A15 Mo3Al (Pm-3n) by LAK → average volume per atom 15.6 Å^3/atom